| Formula | Space group | Case | Theory | Remark | Surface energy [J/m²] |
|---|---|---|---|---|---|
| ReVSi4 | #12 | (100) surface plane, 11.6 Å thick film | PBEsol | doubtful: it includes the strain energy of another functional's geometry | 2.66 |
| BaIr2P2 | I4/mmm | (101) surface, 3.8 Å film | PET-OMAD-S (machine-learned potential) | - | 1.17 |
| MoWGe2Si2 | #12 | (100) surface plane, 8.0 Å thick film | optB86b-vdW | doubtful: it includes the strain energy of another functional's geometry | 2.08 |
| hcp osmium | - | (0001) surface plane, 13.0 Å thick film | PET-OMat-S (machine-learned potential) | - | 2.73 |
| Sn2AuCu2Ag | #107 | (100) surface plane, 8.4 Å thick film | SevenNet-0 (machine-learned potential) | - | 0.63 |
| Sn2Si3C2Ge3 | R3m | (11-20) surface, 5.6 Å film | LDA | - | 0.68 |
| ordered ZnS0.8Se0.2 | #44 | (100) surface plane, 3.8 Å thick film | r2SCAN | - | 0.41 |
| VTiSi4 | #13 | (001) surface plane, 11.5 Å thick film | MACE-MPA-0 (machine-learned potential) | - | 2.03 |
| MoSiC2 | #186 | (11-20) surface plane, 6.2 Å thick film | r2SCAN | - | 1.93 |
| rock-salt LaP | Fm-3m | (110) surface, 12.7 Å film | MACE-MPA-0 (machine-learned potential) | - | 1.18 |
| NbHfCN | #156 | (11-20) surface plane, 4.6 Å thick film | SevenNet-l3i5 (machine-learned potential) | - | 2.61 |
| bunsenite (nickelous oxide) | - | (001) surface plane, 6.3 Å thick film | rigid-ion Morse (force field) | not the ground state | 1.11 |
| cubic cadmium difluoride | - | (111) surface plane, 9.3 Å thick film | WC | doubtful: it includes the strain energy of another functional's geometry | 0.53 |
| Sn2AuCoHf2 | #160 | (11-20) surface plane, 8.8 Å thick film | MACE-MPA-0 (machine-learned potential) | - | 1.46 |
| ordered Cd0.5Zn0.5Se | #160 | (11-20) surface plane, 16.8 Å thick film | PET-OMat-S+D3(BJ) (machine-learned potential) | - | 0.44 |
| Rb2CdCl4 | I4/mmm | (100) surface, 13.0 Å film | PBE+D3(BJ) | doubtful: it includes the strain energy of another functional's geometry | 0.25 |
| IrRu | #123 | (110) surface plane, 7.7 Å thick film | LDA | doubtful: it includes the strain energy of another functional's geometry | 3.86 |
| rutile vanadium(IV) oxide | #136 | (100) surface plane, 11.3 Å thick film | WC | doubtful: it includes the strain energy of another functional's geometry | 0.68 |
| delta-hafnium(III) nitride | - | (001) surface plane, 6.7 Å thick film | PBE | doubtful: it includes the strain energy of another functional's geometry | 1.56 |
| PdCo | #187 | (11-20) surface plane, 6.6 Å thick film | MACE-MPA-0 (machine-learned potential) | - | 1.62 |
| TaNb3AsP3 | Cm | (010) surface, 8.4 Å film | PBE | - | 2.54 |
| molybdenum monophosphide | #187 | (11-20) surface plane, 8.1 Å thick film | SevenNet-0 (machine-learned potential) | - | 1.50 |
| tetragonal caesium perrhenate | #141 | (001) surface plane, 14.7 Å thick film | SevenNet-0 (machine-learned potential) | - | 0.14 |
| dicadmium stannate | #55 | (010) surface plane, 9.9 Å thick film | PBEsol | - | 0.93 |
| LaSiGeTaO8 | #119 | (100) surface plane, 10.4 Å thick film | r2SCAN | - | 0.69 |
| epsilon-Ag3Sn | Pmmn | (100) surface, 12.2 Å film | r2SCAN+rVV10 | doubtful: it includes the strain energy of another functional's geometry | 0.95 |
| GdScSi2 | Amm2 | (010) surface, 12.5 Å film | r2SCAN | doubtful: it includes the strain energy of another functional's geometry | 1.65 |
| ordered Ta0.25Nb0.75N | #44 | (100) surface plane, 7.4 Å thick film | BLYP | doubtful: it includes the strain energy of another functional's geometry | 1.93 |
| NiCoTi2Si2 | #31 | (100) surface plane, 5.5 Å thick film | PW91 | doubtful: it includes the strain energy of another functional's geometry | 2.60 |
| AlGa2P3 | #156 | (11-20) surface plane, 3.9 Å thick film | PBEsol | - | 0.74 |
| Ta3ZrC4 | #11 | (010) surface plane, 4.8 Å thick film | PBE | - | 3.43 |
| AgTi3S3 | #194 | (0001) surface plane, 8.9 Å thick film | PBEsol | doubtful: it includes the strain energy of another functional's geometry | 0.87 |